Calculated properties

tetragonal BeSiP2 in No. 122, (101) facet, terminated by half a plane of P, with Be beneath / r2SCAN / γ_surf: 1.42 J/m^2